Calculated properties

At the DFT-r2SCAN level, the (010) facet of Sc6As5Se (space group C2/m, no. 12) (11.5 Å thick layer) shows a mean NN distance of 2.668 angstrom, a slab thickness between the outermost nuclei of 9.923 angstrom and a shortest interatomic distance of 2.591 angstrom.
At the DFT-r2SCAN level, the (001) facet of LaYGe3 (space group Cmcm, no. 63) (6.0 Å thick layer) shows a mean NN distance of 2.772 angstrom, a slab thickness between the outermost nuclei of 4.422 angstrom and a shortest interatomic distance of 2.469 angstrom.
According to DFT-PBEsol, a slab cut parallel to the (110) plane of ZrAu2 (~10 Å thick, outermost Au replaced by Cd) has a mean NN distance of 2.819 angstrom, an out-of-plane distance between the outermost atoms of 8.443 angstrom and a substituent–host NN distance in the slab of 2.970 angstrom.
According to DFT-r2SCAN, the (10-10) facet of LiYbCu2P2 (space group P-3m1, no. 164) (13.6 Å thick layer) has a mean NN distance of 2.392 angstrom, a slab thickness between the outermost nuclei of 12.61 angstrom and a shortest interatomic distance of 2.188 angstrom.
At the DFT-r2SCAN level, the (110) facet of Ti5S4 (space group I4/m, no. 87) (13.2 Å thick layer) shows a mean NN distance of 2.458 angstrom, a slab thickness between the outermost nuclei of 10.91 angstrom and a shortest interatomic distance of 2.437 angstrom.
At the DFT-r2SCAN level, the (10-10) surface of Cd2HgO3 (space group R-3m) (4.9 Å film) shows a mean NN distance of 2.047 angstrom, a slab thickness between the outermost nuclei of 6.405 angstrom and a shortest interatomic distance of 1.911 angstrom.
According to DFT-HSE06, the (010) facet of Sc2MnNiO6 (space group P2_1/c, no. 14) (8.0 Å thick layer) (remark: not the ground state) has a mean NN distance of 1.903 angstrom, a slab thickness between the outermost nuclei of 7.048 angstrom and a shortest interatomic distance of 1.766 angstrom.
At the DFT-r2SCAN level, the (10-10) facet of La3CoGa3Sn2 (space group P-62m, no. 189) (19.2 Å thick layer) shows a mean NN distance of 2.731 angstrom, a slab thickness between the outermost nuclei of 17.58 angstrom and a shortest interatomic distance of 2.507 angstrom.
According to DFT-r2SCAN, the (110) facet of Ti4AuZn (space group P4/mmm, no. 123) (8.5 Å thick layer) has a mean NN distance of 2.711 angstrom, a slab thickness between the outermost nuclei of 6.844 angstrom and a shortest interatomic distance of 2.661 angstrom.
At the DFT-r2SCAN level, the (10-10) facet of Y4Zn3Sn (space group R-3m, no. 166) (4.4 Å thick layer) shows a mean NN distance of 2.959 angstrom, a slab thickness between the outermost nuclei of 3.000 angstrom and a shortest interatomic distance of 2.888 angstrom.
At the DFT-PBEsol level, the (10-11) facet of AlB2-type CrB2 (5.8 Å thick layer) shows a mean NN distance of 1.831 angstrom, a slab thickness between the outermost nuclei of 4.387 angstrom and a shortest interatomic distance of 1.659 angstrom.
At the DFT-r2SCAN level, the (110) surface of CoPtZn2 (space group Fm-3m) (4.2 Å film) shows a mean NN distance of 2.593 angstrom, a slab thickness between the outermost nuclei of 2.654 angstrom and a shortest interatomic distance of 2.590 angstrom.
At the DFT-r2SCAN level, the (11-20) surface of Li2S (space group P63/mmc) (7.8 Å film) shows a mean NN distance of 2.296 angstrom, a slab thickness between the outermost nuclei of 5.665 angstrom and a shortest interatomic distance of 2.210 angstrom.
According to DFT-PBEsol, a slab cut parallel to the (10-11) plane of MgAg3Ga3 (approximately 13 Å thick, indexed in the ordered unit cell, with Cu on the outermost Ag sites) has a mean NN distance of 2.561 angstrom, an out-of-plane distance between the outermost atoms of 9.602 angstrom and a substituent–host NN distance in the slab of 2.417 angstrom.
At the DFT-PBEsol level, a slab cut parallel to the (110) plane of MoRu2Al (~8 Å thick, outermost Ru replaced by Cu) shows a mean NN distance of 2.481 angstrom, an out-of-plane distance between the outermost atoms of 6.558 angstrom and a substituent–host NN distance in the slab of 2.430 angstrom.
According to DFT-r2SCAN, the (10-10) facet of MgZrAl (space group P-62m, no. 189) (20.4 Å thick layer) has a mean NN distance of 2.855 angstrom, a slab thickness between the outermost nuclei of 18.69 angstrom and a shortest interatomic distance of 2.797 angstrom.